We ran r2SCAN on Yb2CN2Cl2 (C2/m) and found that its formation energy is -1.99 eV atom⁻¹.
When W4TaZrTi2Si4 (Amm2) is calculated with PET-MAD-S 1.6 (machine-learned potential), the formation energy is -0.48 eV atom⁻¹.
When In2Cu2AgNi (P3m1) is calculated with PET-OMat-S (machine-learned potential), the formation energy is 0.01 eV atom⁻¹.
We ran r2SCAN on Sn3Ge5S8 (Cm) (Cm-type order, 25% pairs of dissimilar atoms) (remark: doubtful: it includes the strain energy of another functional's geometry) and found that its formation energy is -0.23 eV atom⁻¹.
When TiHf2Se3Te3 (P3m1) is calculated with rev-vdW-DF2, the formation energy is -1.04 eV atom⁻¹.
We ran PBEsol on Ta3B4 (Immm) and found that its formation energy is -0.83 eV atom⁻¹.
We ran HSE06 on PbHf (Cmcm) and found that its formation energy is -0.01 eV atom⁻¹.
We ran r2SCAN on PtSc6Se2 (P-62m) and found that its formation energy is -1.09 eV atom⁻¹.
We ran PBEsol on Sr2BiSbO2S3 (P-1) (P-1 order with 60% unlike pairs) (remark: doubtful: it relaxed to a cell whose proportions differ from the given one's by over 8%) and found that its formation energy is -1.59 eV atom⁻¹.
We ran PBEsol on hexagonal Co2Ge (P63/mmc) (remark: doubtful) and found that its formation energy is -0.12 eV atom⁻¹.
We ran MACE-MPA-0+D3(BJ) (machine-learned potential) on C6H9BrN2Se2 (C2/c) and found that its formation energy is -0.09 eV atom⁻¹.
When CoRh2Se6 (C2/m) is calculated with HSE06 (remark: doubtful: it includes the strain energy of another functional's geometry), the formation energy is -0.48 eV atom⁻¹.
When AlPdAg2Sc4 (R-3m) is calculated with PBEsol, the formation energy is -0.50 eV atom⁻¹.
We ran PET-MAD-S 1.6 (machine-learned potential) on HgMgSr2As4 (I-4m2) and found that its formation energy is -0.79 eV atom⁻¹.
We ran SevenNet-l3i5 (machine-learned potential) on GaHg2CuS4 (Ama2) and found that its formation energy is -0.34 eV atom⁻¹.
When Ga3IrNb2 (R-3m) is calculated with HSE06 (remark: doubtful: it includes the strain energy of another functional's geometry), the formation energy is -0.51 eV atom⁻¹.
When WFe2Ni5 (I4/mmm) is calculated with PET-OMat-S (machine-learned potential), the formation energy is 0.02 eV atom⁻¹.
We ran PET-OMat-S (machine-learned potential) on NbIr3 (Pm-3m) and found that its formation energy is -0.59 eV atom⁻¹.
We ran HSE06 on Lu4Sn3GeO14 (R-3m) and found that its formation energy is -2.68 eV atom⁻¹.
When PbSnSi4CGe5 (R3) is calculated with r2SCAN, the formation energy is 0.30 eV atom⁻¹.
When HfMgO3 (R-3) is calculated with PBEsol, the formation energy is -3.29 eV atom⁻¹.
When VGaO2 (R-3m) is calculated with mBEEF (remark: doubtful: it includes the strain energy of another functional's geometry), the formation energy is -1.83 eV atom⁻¹.
When In2TaTi3C2 (P3m1) is calculated with SCAN (remark: doubtful: it includes the strain energy of another functional's geometry), the formation energy is -0.75 eV atom⁻¹.
We ran HSE06 on AlYZn2 (Fm-3m) and found that its formation energy is -0.32 eV atom⁻¹.
When InAl3P4S12Se4 (P1) is calculated with r2SCAN, the formation energy is -0.60 eV atom⁻¹.
When Ti2V2TaSi10 (I4/mmm) is calculated with MACE-MPA-0 (machine-learned potential), the formation energy is -0.41 eV atom⁻¹.
We ran PBEsol on La3B2C2As2 (C2/m) and found that its formation energy is -0.47 eV atom⁻¹.
When AuS2I (C222_1) is calculated with rev-vdW-DF2, the formation energy is -0.16 eV atom⁻¹.
When Mo6CoTa2 (C2/m) is calculated with PBEsol, the formation energy is 0.03 eV atom⁻¹.
We ran mBEEF on Ni2Co5Ge4 (P3m1) (remark: doubtful: it includes the strain energy of another functional's geometry) and found that its formation energy is -0.19 eV atom⁻¹.
We ran r2SCAN on ScTiNi2 (P4/mmm) and found that its formation energy is -0.43 eV atom⁻¹.
We ran PBEsol on PdMo (R-3m) and found that its formation energy is 0.07 eV atom⁻¹.